Computed values

Bi₃LiNa₂S₆ [No. 12] / PBE / mean distance from Na to its 6 nearest neighbours 2.910 Å / mean distance from Li to its 6 nearest neighbours 2.842 Å
lithium sodium carbonate (NaLiCO₃) [No. 12] / PBE / mean distance from Na to its 6 nearest neighbours 2.385 Å / mean distance from Li to its 6 nearest neighbours 2.350 Å
Li₃NaO₁₂V₄ [No. 5] / PBEsol / mean distance from Na to its 6 nearest neighbours 2.390 Å / mean distance from Li to its 6 nearest neighbours 2.318 Å